Calculated properties

amorphous Ga-Zn-O with Ga:Zn = 1:1, Ga atom (neighbours O at 1.79, 1.84, 1.85 and 1.90 Å; nearest metal Ga at 3.08 Å; 2.46 Å from the defect) at interstitial H (charge +1; as a hydroxyl; nearest metals Ga at 2.4 Å, Ga at 2.5 Å, Zn at 2.8 Å, Zn at 2.8 Å and Ga at 3.0 Å) by r2SCAN (remark: such values missed their lab check; a learned potential made the glass; the sign means little, as η is near 1) => ⁷¹Ga quadrupolar coupling constant C_Q -16.1 MHz, electric field gradient asymmetry parameter 0.93
3C-SiC (space group F-43m, #216), Co_Si defect, total magnetization (μB): 1 for q = 0, 2 for q = -1, metastable minimum for q = -1 by HSE06 + one-dimensional multiphonon theory (remark: from an extrapolated curve; such values missed their lab check badly, and real capture can be far faster) => direct MPE electron capture cross section at room temperature (initial charge 0) 5.2e-17 cm², direct MPE electron capture cross section at 150 K (initial charge 0) 5.6e-17 cm², direct MPE electron capture cross section at 450 K (initial charge 0) 6.2e-17 cm², electron capture coefficient C_n at room temperature by direct multiphonon capture, initial charge state 0 1.1e-09 cm³/s, activation energy of the electron capture cross-section near 300 K, charge state 0 0.01 eV
polar orthorhombic (Pca21) ZrO2 with Sc on 6.25% of the cation sites, compensating vacancies on 1.56% of the O sites and uncompensated vacancies on 3.12% of the O sites, stress-free, one quasi-random Zr30Sc2O61 cell by HSE06 on r2SCAN+rVV10 geometries (remark: not checked against measurements) => theoretical energy gap (counting any defect levels) 1.95 eV
Ni (space group Fm-3m, #225), under uniaxial tension along [100], all other stress components relaxed by PBEsol (remark: this method missed its lab check; in PBEsol an instability sets in before the peak) => ideal tensile strength (ITS, first local maximum in true stress) 41.2 GPa, ideal strength normalized by Young's modulus 0.221
AlN (wurtzite), Mg content 6.25% and Mo content 2.08% of cation sites, σ = 0, Al44Mg3MoN48 SQS (one configuration), lowest path found for P reversal of 48 f.u., no constraint on the path by r2SCAN (remark: not checked against measurements) => ΔE_sw (switching barrier) 73.4 meV per formula unit
W (space group Im-3m, #229), substrate-free layer, 1.12 nm thick, parallel to the (110) plane, 5 atomic planes, ordered array of 7 F adatoms per nm² on the upper surface, at 300 K, current flow in the [1-1-1] direction by PBEsol + non-self-consistent spin-orbit coupling on rescaled r2SCAN geometries (remark: not checked against measurements) => width-normalized ballistic conductance 12.6 G₀/nm, Sharvin conductance per unit cross section G_Sh/A 0.877 ×10¹⁵ S/m², ballistic conductance per unit area relative to bulk 1.01, conductivity relative to bulk at the same constant relaxation time 0.707, ballistic conductance ratio G/G_clean (same crystallographic direction) 0.782
amorphous In-Zn-O with In:Zn = 1:5, In atom (neighbours O at 2.13, 2.14, 2.17, 2.18, 2.19 and 2.23 Å; nearest metal Zn at 2.87 Å), undefected host, quenched structure no. 3 by HSE06 ΔSCF on r2SCAN geometries (remark: not checked against measurements; a learned potential made the glass) => ΔE_B(In 3d) with respect to the pristine-film In average -0.52 eV
β-Si3N4(0001) with 6.0 NH2 and 6.0 NH per nm², band of the skeletal bend at C bonded to three C and Ru (mixed with the C-C stretch of CH2 bonded to two C; antisymmetric Ru-C stretch of CH bonded to two C and Ru; the lower in wavenumber of 2 such; one mode per cell) at the reacting site after the step N-H* + Ru(EtCp)(dmpd) → N-Ru(EtCp)* + Hdmpd (dmpd = 2,4-dimethylpentadienyl), 1.5 nm² cell by rev-vdW-DF2 (remark: such values missed their lab check in r2SCAN+rVV10; the product may have lower forms) => harmonic vibrational wavenumber ν̃ 580 cm-1
reaction CH3OH* → CH3* + OH* on Ru(0001) precovered with 1.3 hfac per nm², 1.59 nm² cell, hfac: hexafluoroacetylacetonate by r2SCAN+rVV10//rev-vdW-DF2 (remark: the same calculation in rev-vdW-DF2 missed its lab check on clean surfaces' barriers; the barrier may be too high, as the path starts above the reactants' lowest state; the clean surface's cell may differ in width) => transition-state energy relative to that on the clean surface, both referenced to the gas phase -0.06 eV
dissociation of adsorbed CH3C(CH3)NCH into adsorbed CH3C(CH2)NCH and H on Ni/Si-terminated NiSi(010) (b < a < c setting) by harmonic transition-state theory on rev-vdW-DF2 (remark: this method missed its lab check on barriers) => log10(k_f/s⁻¹) at 200 °C 5.4, log10(k_f/s⁻¹) at 300 °C 6.8, log10(k_f/s⁻¹) at 400 °C 7.8, base-10 logarithm of the per-site reverse rate constant in s⁻¹ at 300 °C and unit coverages 4.2
O1 Zn1, nearest-neighbor Ag_Zn–Li_i pair, charge-state-specific ground-state geometry by r2SCAN (remark: not checked against measurements) => relaxation volume in charge state 0 11.7 Å³, rate of change of formation energy with (001) in-plane biaxial tensile strain at charge 0 -88 meV/%, strain sensitivity of the defect formation energy under [100] uniaxial tensile stress, signed minimum over orientations (q = 0) -32 meV/%, strain derivative of the defect formation energy for uniaxial stress along [100] (tensile strain positive), charge state 0, maximum over defect orientations -19 meV/%
adsorbate-free (100) surface of Si0.5Ge0.5 with p(2×2)-ordered tilted dimers, C atom (bonded to H and 2 C, and to Si of the surface) of intact adsorbed Ru(EtCp)2, adsorption density 0.82 nm⁻² by r2SCAN ΔSCF on r2SCAN+rVV10 geometries (remark: not checked against measurements; one random arrangement of the alloy; partly dissociated, with a bond stretched by over 18%) => core-level C 1s binding-energy shift (relative to C bonded to H, 2 C and Ru in gaseous Ru(EtCp)2, 1.43, 1.43 and 2.18 Å from its heavy neighbours) -0.42 eV, initial-state part of the C 1s shift (relative to C bonded to H, 2 C and Ru in gaseous Ru(EtCp)2, 1.43, 1.43 and 2.18 Å from its heavy neighbours) 1.16 eV, final-state (screening) part of the C 1s shift (relative to C bonded to H, 2 C and Ru in gaseous Ru(EtCp)2, 1.43, 1.43 and 2.18 Å from its heavy neighbours) -1.58 eV
rhombohedral LaAlO3, diffusion of interstitial Fe, path: the lowest for long-range travel along one line, charge +3 by PBEsol (remark: rough, as the host's stress is far from linear; a rival form or path lies close; the supercell may bias an open shell's anisotropy; not checked against measurements) => lowest eigenvalue of the saddle-point elastic dipole tensor relative to the orientation-averaged ground state (positive for lattice expansion) -5.9 eV, intermediate principal value of the saddle-point elastic dipole tensor relative to the orientation-averaged ground state (positive = expansive) -3.0 eV, max. principal value of the migration dipole tensor, transition state minus orientational average of the ground state (> 0 for expansion) 24.8 eV
As-substituted Si3Ge (P-4m2, 0.521% of Si atoms replaced, dopant density 1.9×10²⁰ cm⁻³), ordered alloy, periodic neutral dopants, site beside 2 Si and 2 Ge, undoped r2SCAN lattice, site symmetry mm2, no SOC by LAK on r2SCAN geometries (remark: not checked against measurements; another form is close in energy, and other methods may prefer it) => band velocity at the Fermi surface normalized to the undoped band's (corrected for the dopant array's band folding) 0.97, spectral weight of the unfolded band at the Fermi surface 95 %, As-projected weight of the band at E_F 1.8 %, pre-doping band weight on the replaced atom at E_F 0.4 %
sapphire (Al2O3), nearest-neighbor La_Al–Zr_Al pair, charge state +1 by r2SCAN (remark: such values missed their lab check, which had only other elements) => Al 2p binding-energy shift from the defect-free crystal in the initial-state approximation (average of 2 atoms 3.1 Å from the defect center) 0.41 eV
t-Hf0.5Zr0.5O2 (110) slab in vacuum (P42/nmc, 6 cation layers), alternating Hf/Zr planes, 2 Cl substituting for each of 1 O per 26 Å² per side, indexed to a 3.6 × 3.6 × 5.2 Å cell by LDA on r2SCAN+rVV10 geometries (remark: not checked against measurements; the film left that phase as it relaxed, and what it became depends on the search; the bare film is only metastable) => total-energy change per oxygen atom of the bare film replaced by 2 Cl, with uptake of HCl and release of H2O (exothermic if negative) -2.305 eV
O vacancy with added H near the amorphous Al2O3/amorphous SiO2 interface, d_int = 0.5 Å (in a-Al2O3, from interface #2) by HSE06 (remark: one site in one model) => total spin magnetization in charge state 0 1 μ_B, shortest interatomic distance from the H atom to a bonded neighbour, Al, charge state 0 1.618 Å, partial charge of the hydrogen atom from intrinsic atomic orbitals, charge state 0 -0.25 e, Hirshfeld spin moment of the Al atom carrying the most spin, charge state 0 0.35 μ_B
α-cristobalite SiO2(101) with 4.9 single silanols per nm², band of the Si-O stretch of OH bonded to Si (mixed with the bend of OH bonded to Si; motion of the slab's own bonds; 6 modes per cell) at the reacting site before the step O-H* + SiMe3(NC4H8) → O-SiMe2(NC4H8)* + CH4, 1.6 nm² cell by r2SCAN+rVV10 (remark: such values missed their lab check in r2SCAN+rVV10) => intensity-weighted harmonic frequency ΣI_iω_i/ΣI_i 916 cm-1, harmonic frequency of the deuterated isotopologue (D replacing H) 879 cm-1
thermal ALD of CuAl on Al/Cu-terminated η2-CuAl(001) (axes b < c < a) from [Cu(iPr-amd)]2, then AlH3(N(CH3)3), doses: 10 Pa for 2 s then 100 Pa for 10 s, with 5 s purges, iPr-amd: N,N'-diisopropylacetamidinate by a mean-field microkinetic model on rev-vdW-DF2 (worse than guessing on published processes) (remark: this model missed its lab check; growth from the precursor alone may be false; the precursor already loosens a ligand as it lands; the model has no sink for the precursor's carbon, so any that stays limits growth; the cycles deposit an excess of the co-reactant's metal, off the film's composition, with solid AlN favoured; the co-reactant alone keeps depositing its own metal) => net number of Al atoms deposited per unit area per cycle at 200 °C 250000 atoms/nm², net number of Cu atoms deposited per unit area per cycle at 200 °C 2.5 atoms/nm², net number of Al atoms deposited per unit area per cycle at 300 °C 1e+07 atoms/nm², net number of Cu atoms deposited per unit area per cycle at 300 °C 2.8 atoms/nm²
amorphous In-Ga-Zn oxide (In:Ga:Zn = 2:3:1), O atom (bonded to 1 In, 1 Ga and 2 Zn; 3.75 Å from the defect) at interstitial H (charge -1; as H on metal; nearest metals Zn at 1.6 Å, Zn at 1.8 Å, In at 2.6 Å, Ga at 3.1 Å and Ga at 3.4 Å) by HSE06 on r2SCAN geometries (remark: such values missed their lab check; a learned potential made the glass; usually not the lowest form at this charge; includes a lasting rearrangement of the glass) => ¹⁷O NMR quadrupolar coupling parameter C_Q -3.10 MHz
Mg:HfO2, monoclinic P21/c, with Mg on 3.12% of cation sites, compensating V_O on 1.56% and uncompensated V_O on 3.12% of O sites, zero pressure, one Hf31MgO61 SQS by r2SCAN (remark: not checked against measurements) => short lattice constant of the pseudocubic cell 5.111 Å, second-longest pseudocubic lattice parameter 5.171 Å, pseudocubic long-axis length 5.274 Å
In1 P1, nearest-neighbor Sn_In–V_P pair, charge +2, atom: P with 3 In at 2.57 to 2.59 Å and 1 Sn at 2.61 Å, 2.6 Å from the defect by HSE06 ΔSCF on r2SCAN geometries (remark: such values missed their lab check, which had only other elements; one k-point can split like atoms by about 0.3 eV) => P 2p XPS chemical shift relative to the defect-free host 0.48 eV
a-InGaZnO4 at a low density of 5.53 g/cm³, O atom (of those within 4 Å) whose 1s level changes most at interstitial H (charge -1) by LAK on r2SCAN geometries (remark: such values missed their lab check; a learned potential made the glass; some sites include a lasting rearrangement of the glass; most sites probably have a lower form) => site-averaged magnitude of C_Q for ¹⁷O (32 sites) 3.44 MHz, smallest absolute ¹⁷O quadrupole coupling constant C_Q among 32 sites 0.52 MHz, greatest magnitude of C_Q = e²qQ/h for ¹⁷O among 32 sites 5.91 MHz, 1σ dispersion in the magnitude of C_Q (e²qQ/h) for ¹⁷O over 32 sites 1.30 MHz
reaction of Rh(NH2)Cl2 with NH3 to form Rh(NH2)2Cl and HCl in the gas phase by r2SCAN-D4//ωB97X-D3(BJ) (remark: the same calculation in ωB97M-V missed its lab check on transition metals' reaction enthalpies) => enthalpy of reaction at 298 K 28.6 kJ mol⁻¹
gaseous 1,4-C6H4(NH2)2, name: 1,4-diaminobenzene by binary-encounter-Bethe (BEB) theory on G0W0 levels//ωB97X-D3(BJ) (remark: this method missed its lab check) => maximum total electron ionization cross section σ_max 19.8 Å²
fcc Ir bicrystal with an asymmetric 52.2° Σ75 boundary (3 -4 0)∥(2 -11 10) and interstitial O at the boundary, site no. 120 of 132 in order of increasing energy from a machine-learning potential, 0.9 solutes per nm² by r2SCAN (remark: not checked against measurements) => segregation energy E_seg, referenced to the lowest-energy site in bulk Ir (negative means segregation is favorable) 0.31 eV
amorphous In-Ga-Zn oxide (In:Ga:Zn = 2:1:1), Zn atom (bonded to 4 O; 3.48 Å from the defect) at an O vacancy (charge +2; the missing O was bonded to 2 In, 1 Ga and 1 Zn; nearest metals In at 2.1 Å, Ga at 2.4 Å, In at 2.7 Å, Zn at 2.7 Å and In at 3.5 Å) by LAK on r2SCAN geometries (remark: such values missed their lab check; a learned potential made the glass) => ⁶⁷Zn quadrupolar coupling constant C_Q -19.4 MHz
isolated Mn adatom on strained Ta(110) (in-plane ε_xx = ε_yy = −3%) by transition-state theory on PBEsol with r2SCAN+rVV10's prefactor (remark: not checked against measurements) => hopping rate per path in the easiest direction at 25 °C 4.9e+06 s⁻¹, hopping rate per path in the easiest direction at 100 °C 6.9e+07 s⁻¹, hopping rate per path in the easiest direction at 250 °C 1.4e+09 s⁻¹, hopping rate per path in the easiest direction at 400 °C 7.3e+09 s⁻¹
F-modified Al(100) (0.8 F nm⁻² added to the bare surface), recoil ejection of AlF from the surface, AlF incl. shared ligands, outward surface-normal recoil of 3.124 eV (one trajectory), 8 Al-Al and 1 F-Al surface bonds, Al 1.16 Å below the top atom, 1.27 nm² cell, 0 K by r2SCAN molecular dynamics => max. AlF restoring force 1.28 eV/Å, Δz of AlF at F_max 0.45 Å, θ of ejected AlF (from the normal, on clearing the surface) 7 degrees, lateral kinetic energy of AlF as it clears the surface 0.00 eV, internal kinetic energy of AlF at the moment of escape 0.38 eV, total kinetic energy of the slab atoms at the moment the AlF comes clear 0.20 eV
HF2⁻-induced cleavage of the Si-C bond of SiF3-C2H5 in water (cluster model of an as-deposited or plasma-treated low-k film), microsolvated by 3 extra waters, 1 mol/L etchant, associative route, not the most favorable path found by ωB97M-V/SMD//B3LYP-D4 (remark: this method missed its lab check) => Gibbs free energy barrier at 25 °C (largest rise from the reactants or any preceding minimum) 121.2 kJ mol⁻¹
BP (F-43m) with Sn on 6.25% of the B sites (2.7×10²¹ cm⁻³), periodic array of neutral dopants, at the undoped r2SCAN lattice, no spin-orbit coupling by r2SCAN (remark: not checked against measurements) => E_F − E_C (rigid-band approximation, undoped host at the same electron concentration) 0.468 eV, rigid-band density of states at the Fermi level of the undoped host at the same electron concentration 9.4e+21 per eV per cm³
monoclinic HfO2, Mg_i defect, 1 × 10²⁰ defects per cm³ in the +2 charge state, phonon-carrier scattering not included, axes chosen so that a < b < c by HSE06 (partly with r2SCAN force constants) + T-matrix and Boltzmann transport (remark: the same calculation in r2SCAN missed its lab check on dopants that give free carriers; the defect's scattering is probably a little low; the host's anharmonic force constants fit less well than usual) => a-axis phonon thermal conductivity at room temperature 11.1 W/(m K), lattice contribution to the thermal conductivity along [010] at room temperature 11.5 W/(m K), phonon thermal conductivity normal to the (001) plane at room temperature 9.52 W/(m K)